NaLiGeF$_6$ [P312, #149]; r2SCAN shifted to the HSE06 gap; direct absorption edge (α = 1 μm⁻¹): 9.14 eV; theoretical excess of the optical onset over the energy gap: 0.26 eV; direct absorption edge (α = 10 μm⁻¹): 9.52 eV; α$_{dir}$(589 nm): 0.00 per μm; ideal solar cell efficiency η (thickness L = 0.5 μm, direct absorption): 0.0 %
La2W3O12 [C2/c]; r2SCAN shifted to the HSE06 gap; direct absorption edge (α = 1 μm⁻¹): 5.53 eV; theoretical excess of the optical onset over the energy gap: 0.18 eV; direct absorption edge (α = 10 μm⁻¹): 5.64 eV; α$_{dir}$(589 nm): 0.00 per μm; ideal solar cell efficiency η (thickness L = 0.5 μm, direct absorption): 0.0 %
Ca5PbBr12 [C2/m]; r2SCAN+rVV10 shifted to the HSE06 gap; direct absorption edge (α = 1 μm⁻¹): 4.77 eV; theoretical excess of the optical onset over the energy gap: 0.02 eV; direct absorption edge (α = 10 μm⁻¹): 5.37 eV; α$_{dir}$(589 nm): 0.00 per μm; ideal solar cell efficiency η (thickness L = 0.5 μm, direct absorption): 0.0 %
Na3LiSe2 [P-4m2]; r2SCAN shifted to the HSE06 gap; direct absorption edge (α = 1 μm⁻¹): 3.22 eV; theoretical excess of the optical onset over the energy gap: 0.01 eV; direct absorption edge (α = 10 μm⁻¹): 4.03 eV; α$_{dir}$(589 nm): 0.00 per μm; ideal solar cell efficiency η (thickness L = 0.5 μm, direct absorption): 2.6 %
Ba$_2$OClF [P3m1, #156]; r2SCAN+rVV10 shifted to the HSE06 gap; direct absorption edge (α = 1 μm⁻¹): 5.13 eV; theoretical excess of the optical onset over the energy gap: 0.42 eV; direct absorption edge (α = 10 μm⁻¹): 5.42 eV; α$_{dir}$(589 nm): 0.00 per μm; ideal solar cell efficiency η (thickness L = 0.5 μm, direct absorption): 0.0 %
K2ZnS2 [Ibam]; r2SCAN+rVV10 shifted to the HSE06 gap; direct absorption edge (α = 1 μm⁻¹): 3.95 eV; theoretical excess of the optical onset over the energy gap: 0.04 eV; direct absorption edge (α = 10 μm⁻¹): 4.75 eV; α$_{dir}$(589 nm): 0.00 per μm; ideal solar cell efficiency η (thickness L = 0.5 μm, direct absorption): 0.1 %
Rb$_2$LiCuCl$_4$ [Fddd, #70]; r2SCAN+rVV10 shifted to the HSE06 gap; direct absorption edge (α = 1 μm⁻¹): 4.54 eV; theoretical excess of the optical onset over the energy gap: 0.27 eV; direct absorption edge (α = 10 μm⁻¹): 6.19 eV; α$_{dir}$(589 nm): 0.00 per μm; ideal solar cell efficiency η (thickness L = 0.5 μm, direct absorption): 0.0 %
BaFeF$_4$ [Cmc2$_1$, #36]; r2SCAN+U shifted to the HSE06 gap; direct absorption edge (α = 1 μm⁻¹): 6.07 eV; theoretical excess of the optical onset over the energy gap: 2.07 eV; direct absorption edge (α = 10 μm⁻¹): 6.19 eV; α$_{dir}$(589 nm): 0.00 per μm; ideal solar cell efficiency η (thickness L = 0.5 μm, direct absorption): 0.0 %
PbAl2Ti2O8 [P-3]; r2SCAN shifted to the HSE06 gap; direct absorption edge (α = 1 μm⁻¹): 5.71 eV; theoretical excess of the optical onset over the energy gap: 0.06 eV; direct absorption edge (α = 10 μm⁻¹): 5.71 eV; α$_{dir}$(589 nm): 0.00 per μm; ideal solar cell efficiency η (thickness L = 0.5 μm, direct absorption): 0.0 %
C$_{11}$H$_9$Cl$_2$N$_3$O$_5$ [P-1, #2]; r2SCAN+rVV10 shifted to the HSE06 gap; direct absorption edge (α = 1 μm⁻¹): 3.57 eV; theoretical excess of the optical onset over the energy gap: 0.02 eV; direct absorption edge (α = 10 μm⁻¹): 4.08 eV; α$_{dir}$(589 nm): 0.00 per μm; ideal solar cell efficiency η (thickness L = 0.5 μm, direct absorption): 0.7 %
C$_{32}$H$_{28}$Cu$_2$N$_4$O$_{12}$ [P-1, #2]; r2SCAN+rVV10 shifted to the HSE06 gap; direct absorption edge (α = 1 μm⁻¹): 4.03 eV; theoretical excess of the optical onset over the energy gap: 0.03 eV; direct absorption edge (α = 10 μm⁻¹): 5.76 eV; α$_{dir}$(589 nm): 0.00 per μm; ideal solar cell efficiency η (thickness L = 0.5 μm, direct absorption): 0.0 %
SrMgH4 [Cmc21]; r2SCAN shifted to the HSE06 gap; direct absorption edge (α = 1 μm⁻¹): 4.43 eV; theoretical excess of the optical onset over the energy gap: 0.73 eV; direct absorption edge (α = 10 μm⁻¹): 4.85 eV; α$_{dir}$(589 nm): 0.00 per μm; ideal solar cell efficiency η (thickness L = 0.5 μm, direct absorption): 0.0 %
BaHfS$_3$ [R-3, #148]; r2SCAN+rVV10 shifted to the HSE06 gap; direct absorption edge (α = 1 μm⁻¹): 3.53 eV; theoretical excess of the optical onset over the energy gap: 0.06 eV; direct absorption edge (α = 10 μm⁻¹): 3.70 eV; α$_{dir}$(589 nm): 0.00 per μm; ideal solar cell efficiency η (thickness L = 0.5 μm, direct absorption): 1.1 %
Cs2Mg(SeO4)2·6H2O [P21/c]; r2SCAN shifted to the HSE06 gap; direct absorption edge (α = 1 μm⁻¹): 6.96 eV; theoretical excess of the optical onset over the energy gap: 0.78 eV; direct absorption edge (α = 10 μm⁻¹): 7.43 eV; α$_{dir}$(589 nm): 0.00 per μm; ideal solar cell efficiency η (thickness L = 0.5 μm, direct absorption): 0.0 %
CsRb$_2$MnO$_4$ [I-42m, #121]; r2SCAN+U shifted to the HSE06 gap; direct absorption edge (α = 1 μm⁻¹): 3.86 eV; theoretical excess of the optical onset over the energy gap: 0.06 eV; direct absorption edge (α = 10 μm⁻¹): 3.93 eV; α$_{dir}$(589 nm): 0.00 per μm; ideal solar cell efficiency η (thickness L = 0.5 μm, direct absorption): 0.1 %
NaBi3O4Br2 [Amm2]; r2SCAN shifted to the HSE06 gap; direct absorption edge (α = 1 μm⁻¹): 4.04 eV; theoretical excess of the optical onset over the energy gap: 0.84 eV; direct absorption edge (α = 10 μm⁻¹): 4.38 eV; α$_{dir}$(589 nm): 0.00 per μm; ideal solar cell efficiency η (thickness L = 0.5 μm, direct absorption): 0.0 %
C14H12CuN4O4 [C2/c]; r2SCAN+rVV10 shifted to the HSE06 gap; direct absorption edge (α = 1 μm⁻¹): 4.72 eV; theoretical excess of the optical onset over the energy gap: 0.66 eV; direct absorption edge (α = 10 μm⁻¹): 4.95 eV; α$_{dir}$(589 nm): 0.00 per μm; ideal solar cell efficiency η (thickness L = 0.5 μm, direct absorption): 0.0 %
SrPtO$_3$ [Cmcm, #63]; r2SCAN shifted to the HSE06 gap; direct absorption edge (α = 1 μm⁻¹): 2.95 eV; theoretical excess of the optical onset over the energy gap: 0.14 eV; direct absorption edge (α = 10 μm⁻¹): 3.66 eV; α$_{dir}$(589 nm): 0.00 per μm; ideal solar cell efficiency η (thickness L = 0.5 μm, direct absorption): 5.1 %
Cd(NH3)2I2 [C2/m]; r2SCAN+rVV10 shifted to the HSE06 gap; direct absorption edge (α = 1 μm⁻¹): 4.25 eV; theoretical excess of the optical onset over the energy gap: 0.38 eV; direct absorption edge (α = 10 μm⁻¹): 5.05 eV; α$_{dir}$(589 nm): 0.00 per μm; ideal solar cell efficiency η (thickness L = 0.5 μm, direct absorption): 0.0 %
C8H7CuF3N4O4S [Cc]; r2SCAN+rVV10 shifted to the HSE06 gap; direct absorption edge (α = 1 μm⁻¹): 4.45 eV; theoretical excess of the optical onset over the energy gap: 0.00 eV; direct absorption edge (α = 10 μm⁻¹): 4.46 eV; α$_{dir}$(589 nm): 0.00 per μm; ideal solar cell efficiency η (thickness L = 0.5 μm, direct absorption): 0.0 %
K3Li(SeO3)2 [P-3m1]; r2SCAN shifted to the HSE06 gap; direct absorption edge (α = 1 μm⁻¹): 5.67 eV; theoretical excess of the optical onset over the energy gap: 0.17 eV; direct absorption edge (α = 10 μm⁻¹): 5.77 eV; α$_{dir}$(589 nm): 0.00 per μm; ideal solar cell efficiency η (thickness L = 0.5 μm, direct absorption): 0.0 %
C$_{11}$H$_{11}$ClN$_4$O$_2$ [Cc, #9]; r2SCAN+rVV10 shifted to the HSE06 gap; direct absorption edge (α = 1 μm⁻¹): 4.10 eV; theoretical excess of the optical onset over the energy gap: 0.01 eV; direct absorption edge (α = 10 μm⁻¹): 4.10 eV; α$_{dir}$(589 nm): 0.00 per μm; ideal solar cell efficiency η (thickness L = 0.5 μm, direct absorption): 0.0 %
C$_6$H$_6$AgClN$_4$O$_4$ [P-1, #2]; r2SCAN+rVV10 shifted to the HSE06 gap; direct absorption edge (α = 1 μm⁻¹): 4.86 eV; theoretical excess of the optical onset over the energy gap: 0.11 eV; direct absorption edge (α = 10 μm⁻¹): 5.04 eV; α$_{dir}$(589 nm): 0.00 per μm; ideal solar cell efficiency η (thickness L = 0.5 μm, direct absorption): 0.0 %
RbNiBr$_3$ [P6$_3$/mmc, #194]; r2SCAN+U+rVV10 shifted to the HSE06 gap; direct absorption edge (α = 1 μm⁻¹): 3.73 eV; theoretical excess of the optical onset over the energy gap: 0.11 eV; direct absorption edge (α = 10 μm⁻¹): 3.91 eV; α$_{dir}$(589 nm): 0.00 per μm; ideal solar cell efficiency η (thickness L = 0.5 μm, direct absorption): 0.5 %